PBE gives SrNi₂Ge₂ in I4/mmm a density of states within about 0.2 eV of the Fermi level of 0.627 states/eV per atom. LDA gives Ti in Im-3m (P = 3 GPa) a computed band gap of 0.00 eV. Measurements on Ti (β (bcc), Im-3m) at ambient pressure find a band gap of 0 eV (metallic, no gap). PBE+D3(BJ) gives a two-dimensional (2D) nanosheet of GaTe (using the GaSe cell parameters) a computed smallest direct gap of 2.246 eV. PET-MAD-S 1.6 (machine-learned potential) predicts that CuS in P4₂/mmc (+2% isotropic strain within the (001) plane) has an energy relative to the unstrained cell of 4.560 meV/atom and a mean in-plane stress, positive in tension of 2.010 GPa. PBEsol gives ZnSiN2 in R3m (-1.6% biaxial strain in the (0001) plane) an energy relative to the unstrained cell of 7.173 meV/atom and a mean in-plane stress, positive in tension of -6.846 GPa. PBE gives Fe2CoPt in R3m a density of states within about 0.2 eV of the Fermi level of 0.881 states/eV per atom, a mean Fermi velocity of 3.121 10⁵ m/s, a spin polarisation near the Fermi level of -60.65 % and a largest spin moment on one atom of 2.811 μB. PBEsol gives CdI2-type MgBr₂ a computed smallest direct gap of 4.235 eV. In the lab, MgBr2 (P-3m1) shows a band gap of 8.2 eV. MACE-MPA-0 (machine-learned potential) predicts that CaMgV2P4 in P4/mmm has an elastic constant C44 of 30.05 GPa, a Poisson's ratio (Hill average) of 0.247, a longitudinal speed of sound in a polycrystal of 6.076 km/s, a transverse speed of sound in a polycrystal of 3.522 km/s and an elastic Debye temperature of 448.6 K. PBEsol gives AgAlO₂ in P6₃/mmc (ε_biax = +4.5% in the (0001) plane, all other strains zero) a lowest optical phonon at the zone centre (negative if imaginary) of 57.20 cm⁻¹, a mean electronic relative permittivity of 5.737, a long-wavelength refractive index (mean over directions) of 2.395 and a birefringence (extraordinary less ordinary index) of -0.122. r²SCAN+SOC predicts that NbMo in Pm-3m has a density of states within about 0.2 eV of the Fermi level of 0.548 states/eV per atom, a mean Fermi velocity of 8.727 10⁵ m/s and an energy relative to the R-3m structure of -405.0 meV/atom. Stillinger-Weber (force field) predicts that ordered Cd₀.₅Zn₀.₅S in P3m1 (+1% isotropic strain within the (0001) plane) has an energy relative to the unstrained cell of 2.127 meV/atom and a mean in-plane stress, positive in tension of 1.517 GPa. LDA predicts that BaSrTi₂O₆ in P4/mmm (ε_biax = +3.6% in the (110) plane, all other strains zero) has a mean electron mass of 0.59 electron masses.